DFT results

triclinic Li₄H₁₆AsP₃C₄O₁₂ (P1) by MACE-MPA-0+D3(BJ) (machine-learned potential) (remark: doubtful: the cell isn't fully relaxed) → energy relative to the composition-weighted average of LiH₄PCO₃ and LiH₄AsCO₃ in their P21/c forms 0.463 meV/atom